Simulation summary

compound & symmetry & case & functional & remark & result \\
\hline
hydroxylated bixbyite In2O3(111), with 3.4 bridging OH per nm² & - & reaction O-SnCl3* + H2O → O-SnCl2(OH)* + HCl (co-reactant's ligand exchange; following O-H* + SnCl4 → O-SnCl3* + HCl; the grafted Sn is bonded to one O and one OH of the surface), 1.78 nm² cell & HSE06-D3(BJ)//r²SCAN+rVV10 & r2SCAN+rVV10 missed its lab check on barriers; no saddle was found; the barrier may be largely the molecule's release from another site & Ea from the adsorbed state 1.66 eV \\
shorted metal-ferroelectric-metal structure of Pca2_1 Hf0.5Zr0.5O2(001) with Mo(110) as top and bottom electrodes & - & 8 cation planes thick, ordered alloy, bcc Mo strained to fit the film, abrupt single-domain model, polarization counted from cubic fluorite, with Ta in place of all the outermost cations and 1/2 O added for each outermost cation at its top interface, polarized away from the top interface & PBEsol on r²SCAN+rVV10 geometries & not checked against measurements & internal electric field along the film normal (positive along the polarization) -3.4 MV/cm \\
CdMg3Te4 & P-43m & Sb dopant on a Te site (Sb_Te), an ordered alloy & HSE06 hybrid DFT & not checked against measurements & PL band width W(300 K) for electron capture by the 0 state 0.36 eV \\
P substituting for Si near the interface between Si3N4 and Si(001) & - & 1.2 Å into the Si from interface 1 & r2SCAN meta-GGA & one site in one model; one charge is only metastable; the same calculation in HSE06 missed its lab check & (+1/0) charge transition level above the Si VBM 1.16 eV; (+1/-1) charge transition level above the Si VBM 1.11 eV; (0/-1) charge transition level above the Si VBM 1.06 eV \\